Computed values

r²SCAN+rVV10 on rev-vdW-DF2 geometries run on unfunctionalized AlN(101̄0), ordered monolayer of the phosphonic acid C11H25O4P (R-PO(OH)2 → RPO3H* + H*, R = 11-hydroxyundecyl, H* on a surface anion) (remark: this kind of calculation missed its lab check; at one density or more, protons moved, so the layer isn't quite the equation's product; at one density or more, the molecules pull a cation off the surface, and may etch it) finished: SAM packing density with the lowest energy per adsorbate (2.59 vs 3.24 vs 4.32) = 2.59 molecules/nm²
PW6B95-D3(BJ)//ωB97X-D3(BJ) run on pre-reaction complex of the gas-phase ligand exchange Al(C₂H₅)(CH₃)₂ + Zn(C₂H₅)₂ → Al(C₂H₅)₂(CH₃) + Zn(C₂H₅)(CH₃), spin singlet (remark: not checked against measurements) finished: ΔH_298 with respect to the isolated reactants = -47.9 kJ/mol
HSE06 ΔSCF on r²SCAN+rVV10 geometries run on Si(111), with one H on each top Si atom, surface Si atom (bonded to 3 Si, and to O of the adsorbate; level with the adsorbate-free surface's top heavy atom) beside reacted CF3COOH (turned into C2H2F3O2 (with H from the slab, on Si)), coverage 0.87 per nm² (remark: other products may be lower) finished: Si 2p3/2 binding energy (referenced to the vacuum level of the adsorbate-free surface, calibrated to one measured line) = 104.95 eV, ΔBE(Si 2p3/2) vs. the substrate peak = 0.89 eV
RPBE//rev-vdW-DF2 run on cyclo[CCHCHCHCH] adsorbed on Si-terminated NiSi2(111) precovered with 5.2 CH3 per nm², surface cell area 1.15 nm² (remark: the same calculation in rev-vdW-DF2 missed its lab check on clean surfaces) finished: formation energy (reference species: CH₄(g), H₂(g)) = 7.83 eV, adsorption energy penalty vs. the clean surface (positive = weaker binding) = 0.85 eV
r2SCAN run on clean β-Si₃N₄ (0001) surface after reconstruction, one impact of a neutral 15 eV Ar atom, incident along the surface normal, impact point 0.1 Å from the centre of the widest gap among the topmost atoms, path 0.24 Å from N at 1.7 Å below the top and 1.54 Å from Si at 1.9 Å below the top, substrate at 0 K, snapshot at maximum force on the projectile (remark: not checked against measurements; one trajectory, not a mean) finished: relative potential energy (reference: substrate at rest, projectile far from the surface) = 6.28 eV
HSE06 on r²SCAN geometries run on amorphous In-Ga-Zn oxide (In:Ga:Zn = 5:1:6), In atom (bonded to 6 O at 2.07 to 2.35 Å), defect-free, quenched sample 5 (remark: such values missed their lab check, which had only other elements; a learned potential made the glass) finished: ¹¹⁵In C_Q = -219 MHz
ωB97M-V/C-PCM//B3LYP-D4 run on the aqueous cleavage of the B-O bond of B(OH)F-OSi(OH)3 (a cluster model of borosilicate glass) by water (helped by H3PO4), 3 further explicit waters, etchant at 1 mol/L, associative path (remark: this method missed its lab check; no saddle was found, so a constrained structure stands in for it) finished: Gibbs free energy of the fourth transition state (B-O bond cleavage) relative to the separated reactants at 25 °C = 44.1 kJ/mol
r²SCAN+rVV10 with HSE06 band edges run on Ge4Se3S [P-1], Au on Ge's site, an ordered alloy, on the 2i site with 1 S + 2 Se neighbours at a mean 2.53 Å (remark: such peaks were too low in GaN; this method missed its lab check on levels) finished: photoluminescence peak energy for radiative recombination of a valence-band hole with the defect in charge state -3 = 0.73 eV
rev-vdW-DF2//r²SCAN+rVV10 run on Pt(111) surface, no adsorbates or surface termination groups, reaction Si2H6 → SiH3* + SiH3* (dissociative adsorption), 1.07 nm² surface cell (remark: not checked against measurements; its electronic state is in doubt; other bonds change too) finished: reaction energy relative to the separated reactants = -4.55 eV
harmonic transition-state theory on r²SCAN+rVV10//rev-vdW-DF2 run on reaction HCO* → CO* + H* on Al-terminated D023-ZrAl₃(110) (remark: the same calculation in rev-vdW-DF2 missed its lab check on barriers; the barrier may be too low, as DFT didn't follow the whole path) finished: log10(kf/s⁻¹) at 200 °C = 2.4, log10(kf/s⁻¹) at 300 °C = 4.4, log10(kf/s⁻¹) at 400 °C = 5.8, log10 of the reverse reaction rate per site in s⁻¹ at unit coverages and 300 °C = 4.8
HSE06 run on N on C's site with added H near the interface of nitrided SiO2 on the polar faces of 4H-SiC, nitrided SiO₂/4H-SiC interface 1 (Si face, (0001)), 1.4 Å into the 4H-SiC (remark: one site in one model) finished: M_tot (spin) for charge state 0 = 0.00 Bohr magnetons
ωB97M-V//r²SCAN+rVV10 run on (100)-oriented CaO with a clean surface, reaction CaCl2(NH3)* + 2 H* (on O) → Ca vacancy holding 2 H + CaCl2(NH3)(g) at a top Ca atom (originally bonded to 5 O), 1.37 nm² surface cell (remark: not checked against measurements; a state may be metastable) finished: etch product desorption energy = 3.71 eV
RPBE//r²SCAN+rVV10 run on bare rutile SnO₂(110) after adsorption of 3.1 H per nm², reaction H(g) → H(surface), 1.29 nm² surface cell (remark: not checked against measurements; a rebuilt layer, which a real surface needn't reach; electrons probably enter the slab's conduction band, so it's sensitive to the cell and method; sensitive to the slab's thickness) finished: coverage-averaged reaction energy, 0 → this coverage = -3.28 eV
HSE06 on r²SCAN+rVV10 geometries run on 4-layer GaSe in the AbbA-BaaB-AccA-CaaC stacking order, stacking sequence read from the bottom up, capital letters denote anions (remark: not checked against measurements) finished: computed electronic band gap = 2.13 eV
r2SCAN run on grain-boundary Ta in fcc Cu (Σ13 symmetric tilt, plane (431), axis [1̄11]), sitting substitutionally on Cu positions, solute excess counted as 1.02 solute atoms per nm² finished: minimum Ta-Cu internuclear distance = 2.57 angstrom, Bader charge on the tantalum solute = 1.24 e, segregation-induced normal expansion of the grain boundary, relative to the undecorated boundary = 0.04 angstrom
r²SCAN ΔSCF on r²SCAN+rVV10 geometries run on adsorbate-free Rh (111) facet, W atom (bonded to O and 4 Cl, and to 2 Rh of the surface) of intact adsorbed WOCl4, adsorbed at an areal density of 1.01/nm² (remark: its lab check passed, but had no case like this; partly dissociated, with a bond stretched by over 18%; its calibration, in a metal, may not carry over; at best metastable, as a reacted form is lower; less sure for a transition metal in a compound) finished: W 4f7/2 core-level binding energy relative to EF (calibrated against one experimental peak) = 33.08 eV
ωB97M-V/SMD//B3LYP-D4 run on first intermediate in the aqueous cleavage of the Ge-O bond of Ge(OH)3-OSiH3 (a cluster model of SiGe's oxide) by water, 4 further explicit waters, in pure water, associative path; at this point: adduct finished: Ge(central)–O(leaving) Wiberg index = 0.64, intrinsic atomic orbital partial charge on the central germanium atom = 1.73 e, IAO partial charge of the leaving oxygen atom = -1.00 e
LDA run on antipolar Pbca phase of HfO₂ with La substituted on 6.25% of the cation sites and 1.56% of the O sites vacant for charge compensation, in-plane lattice fixed to the polar phase's (001) plane at +1% biaxial strain, most stable orientation of this phase, one Hf₃₀La₂O₆₃ special quasirandom structure (remark: not checked against measurements) finished: energy above the polar Pca2_1 film = -15.3 meV per formula unit
LAK on r²SCAN geometries run on non-crystalline In-Zn oxide of metal composition In:Zn = 2:1, O atom (bonded to 3 In and 1 Zn; 2.75 Å from the defect) at an O vacancy with one H 3.8 Å away (charge -1; as H on metal; the missing O was bonded to 3 In and 1 Zn; the metals nearest to the vacant site are Zn at 1.8 Å, In at 1.8 Å, In at 2.2 Å, Zn at 2.9 Å and In at 3.2 Å) (remark: such values missed their lab check; a learned potential made the glass; it may ionize in a larger cell; metals trap two of the electrons, and in HSE06 such forms are almost never as stable as charge +1) finished: nuclear quadrupole coupling constant C_Q of ¹⁷O = -1.75 MHz
HISS run on a regular Hf-O bond near the interface of HfO2/nitrided SiO2 on Si(001), 1.1 Å into the amorphous SiO2 from interface 2, the first interface of SiO2 with HfO2, total charge 0, reaction: Hf-O + HF → Hf-F + H-O (remark: one path at one site in one model; a doubtful saddle; may include a change elsewhere in the stack; no saddle lies above both ends; not checked against measurements) finished: apparent reaction barrier measured from the isolated neutral site and gaseous HF = 1.52 eV
detailed balance with unit sticking on rev-vdW-DF2 run on Ni(CO)₄ on Al/Ni-terminated NiAl(110) (remark: this method missed its lab check on binding energies) finished: lg(k_des/s⁻¹) at T = 200 °C = -0.6, lg(k_des/s⁻¹) at T = 300 °C = 2.5, lg(k_des/s⁻¹) at T = 400 °C = 4.6
B3LYP-D4/C-PCM run on aqueous Si-O scission with HF as the etching species (Si(OH)₂F-OSi(OH)₃ cluster for SiO₂), 2 added explicit waters, c(etchant) = 1 mol/L, along the associative path (remark: this method missed its lab check) finished: ΔG at 25 °C from the lower to the upper of the two points defining the ωB97M-V barrier = 41.9 kJ/mol
DD-PBE0 on HSE06 geometries run on α-quartz silicon dioxide, pair made of Ge incorporated on the Si sublattice and an interstitial Li atom (Ge_Si–Liᵢ), charge 0, spin 1/2, about C1 symmetry, nucleus: Ge with 4 O at 1.78 to 2.01 Å, part of the defect and with the most spin (remark: this charge is never the stable one) finished: germanium-73 quadrupole coupling constant (QCC) = -38.3 MHz, ∫(ρ↑ − ρ↓) dV over the atom's Voronoi cell = 0.483 electrons
ωB97M-V/SMD//B3LYP-D4 run on Si-Si bond oxidation of SiF₃-Si(SiH₃)(GeH₃)₂ (SiGe cluster model) by peracetic acid in aqueous solution, microsolvated by 3 additional H2O, c(etchant) = 1 mol/L, oxidation in multiple steps (remark: this method missed its lab check) finished: ΔGRC relative to isolated reactants (T = 25 °C) = 22.4 kJ/mol, Gibbs free energy of the first transition state (Si-O bond formation and H transfer) relative to the separated reactants at 25 °C = 35.9 kJ/mol, free energy ΔG of the reaction intermediate referenced to infinitely separated reactants (adduct, 25 °C) = 26.6 kJ/mol, relative Gibbs energy of TS2 at 25 °C (forming Si-O, breaking Si-Si and O-O, transferring H, separated reactants = 0) = 41.5 kJ/mol, Gibbs free energy of the product complex relative to the separated reactants at 25 °C = -496.3 kJ/mol